Q: What does one-shot HSE06 on r²SCAN+rVV10 orbitals and geometries give for a substrate-free HfO₂ film 6 cation layers thick, cut parallel to the (1̄11) plane of the monoclinic P21/c crystal (bare, doped with 1 La for Hf and 1 interstitial H per 44 Å² cell, dopants in the outermost cation layer) (remark: the same calculation in r2SCAN+rVV10 missed its lab check)?
A: The ΔE_seg referenced to the film's central layers (negative if exothermic) is -2.975 eV per La.